Pb<sub>2</sub>SSe in P4/mmm, tetragonal
functional: LAK
remark: doubtful: it includes the strain energy of another functional's geometry
heat of formation: -0.70 eV/atom

VCrP<sub>2</sub>Se<sub>8</sub> in C2, monoclinic, 2D sheet, 1 monolayer
functional: r2SCAN+rVV10
heat of formation: -0.38 eV/atom

perovskite BaZrS3 in Pnma
functional: DFT-PBEsol
remark: doubtful: it includes the strain energy of another functional's geometry
heat of formation: -1.87 eV/atom

magnesium cadmium selenide (Mg<sub>5</sub>Cd<sub>2</sub>Se<sub>7</sub>) in Immm, orthorhombic
functional: MS2
remark: doubtful: it includes the strain energy of another functional's geometry
heat of formation: -1.09 eV/atom

TaRhTe<sub>3</sub>S, 2D sheet
functional: DFT-PBE
heat of formation: -0.53 eV/atom

1T-SnSSe
functional: r2SCAN+D3(BJ)
heat of formation: -0.50 eV/atom

HfZr<sub>2</sub>Si<sub>3</sub>N<sub>8</sub> in P1, triclinic
functional: DFT-PBEsol
heat of formation: -1.26 eV/atom

Hf<sub>3</sub>SnS<sub>6</sub>Se<sub>2</sub>, 2D sheet
functional: DFT-PBEsol
heat of formation: -1.20 eV/atom

Ga<sub>4</sub>As<sub>3</sub>P in P-43m, cubic
functional: PBE+D3(BJ)
heat of formation: -0.32 eV/atom

GeSi<sub>2</sub>C<sub>2</sub>Sn in Cm, monoclinic
functional: r2SCAN+rVV10
remark: doubtful: it includes the strain energy of another functional's geometry
heat of formation: 0.28 eV/atom

tungsten titanium oxide (WTi<sub>3</sub>O<sub>8</sub>) in C222, orthorhombic
functional: DFT-r2SCAN
remark: doubtful: it includes the strain energy of another functional's geometry
heat of formation: -2.95 eV/atom

In<sub>2</sub>Ga<sub>3</sub>BN<sub>6</sub> in P-6, hexagonal
functional: r2SCAN+rVV10
remark: doubtful: it includes the strain energy of another functional's geometry
heat of formation: -0.12 eV/atom

Na<sub>4</sub>O<sub>12</sub>I<sub>3</sub>Br in R3, rhombohedral
functional: DFT-PBE
remark: doubtful: it includes the strain energy of another functional's geometry
heat of formation: -0.82 eV/atom

tantalum niobium vanadium nitride (TaNb<sub>2</sub>V<sub>3</sub>N<sub>6</sub>) in P-6m2, hexagonal
functional: DFT-PBE
heat of formation: -1.11 eV/atom

α-SnO
functional: MACE-MPA-0 (machine-learned potential)
remark: doubtful: it includes the strain energy of another functional's geometry
heat of formation: -1.41 eV/atom
measured: formation enthalpy -68.4 kcal/mol (single crystal, 298 K)

Ca<sub>4</sub>SiBr<sub>4</sub> in P-43m, cubic
functional: DFT (LDA)
heat of formation: -1.49 eV/atom